(11-20)-oriented rhombohedral La$_{2}$PtSe surface (R-3m, No. 166), d$_{slab}$ = 12.4 Å
functional: r2SCAN+SOC
average DOS within approximately ±0.2 eV of the Fermi level: 0.572 states/eV per atom

rhombohedral SrAg$_{6}$F$_{8}$ (R-3, No. 148)
functional: r²SCAN
calculated largest E$_{g}$ near the Fermi energy: 1.189 eV
calculated energy gap between occupied and unoccupied states: 1.189 eV

MnAlB (C2/m), neutral Al vacancy, 36-atom cell, from the pure elements
functional: SOGGA
remark: doubtful: it includes the strain energy of another functional's geometry
formation energy E$_{f}$: 2.4 eV

(100)-oriented tetragonal WPt$_{4}$Cu$_{3}$ surface (I4/mmm, No. 139), d$_{slab}$ = 5.8 Å
functional: HSE
average DOS within approximately ±0.2 eV of the Fermi level: 0.427 states/eV per atom

B2 PdCu (Pm-3m), Na substituting for Pd, 1 in 16
functional: HSE
remark: doubtful: the average over energy may be far from the value at the Fermi level itself, and can even change the other way
average DOS within approximately ±0.4 eV of the Fermi level: 0.221 states/eV per atom

tetragonal HfZr$_{4}$Zn$_{3}$ (P4/mmm, No. 123), $\mathrm{W_{Zr}}$ defect (next to 4 Hf, 4 Zn and 4 Zr), substitution level 1/16
functional: HSE
energy of substitution: 1.6 eV

tetragonal MnCo$_{2}$Si (P4/mmm, No. 123)
functional: r²SCAN
average DOS within approximately ±0.4 eV of the Fermi level: 0.316 states/eV per atom
maximum site-projected spin moment: 3.163 Bohr magnetons
measured: MnCo2Si (L21, Fm-3m): ordered moment = 3.6 μB (for Mn)

CsF6HgRb (P3m1), neutral O in an interstitial position, 27-atom supercell, referenced to the pure elements
functional: HSE
remark: doubtful: it includes the strain energy of another functional's geometry
formation energy E$_{f}$: 0.5 eV

Cu2HfSe3 (P21/m)
functional: r²SCAN
crystal density: 7.053 g/cm^3
mean nearest-neighbour distance: 2.428 Å
lattice constant a: 6.380 Å
unit-cell edge length b: 3.808 Å
lattice parameter c: 10.52 Å
angle between the a and c axes of the conventional cell: 92.36 deg

(0001)-oriented rhombohedral W$_{3}$Mo$_{2}$ surface (R-3m, No. 166), d$_{slab}$ = 13.6 Å
functional: MS-PBEl
remark: doubtful: it includes the strain energy of another functional's geometry
γ$_{surf}$: 3.7 J m-2

trigonal Sr$_{2}$Au$_{3}$Ga$_{6}$ (P31m, No. 157), $\mathrm{Au_{i}}^{×}$ defect, 33-atom host supercell, chemical potentials taken from the elemental phases
functional: DFT-LDA
remark: doubtful: it includes the strain energy of another functional's geometry
formation energy E$_{f}$: 0.2 eV

(11-20)-oriented rhombohedral Ca$_{4}$N$_{2}$BrI surface (R-3m, No. 166), d$_{slab}$ = 5.6 Å
functional: HISS+SOC
calculated min. direct gap: 1.571 eV

Mo4Cr3 (I4/mmm), (100) surface, 4.5 Å film
functional: r²SCAN
remark: doubtful
average DOS within approximately ±0.2 eV of the Fermi level: 0.841 states/eV per atom

trigonal Pt$_{3}$NiAl$_{5}$ (P3m1, No. 156)
functional: GGA-PBEsol
bulk modulus B$_{0}$: 144 GPa

V5Mo2 (C2/m)
functional: PET-OMat-S (machine-learned potential)
lowest optical phonon frequency at Γ (imaginary shown as negative): 172.8 cm^-1

hexagonal ZrTa$_{2}$AlC$_{2}$ (P6$_{3}$/mmc, No. 194), $\mathrm{O_{i}}^{×}$ defect, 48-atom host supercell, chemical potentials taken from the elemental phases
functional: HSE
remark: doubtful: it includes the strain energy of another functional's geometry
formation energy E$_{f}$: -3.6 eV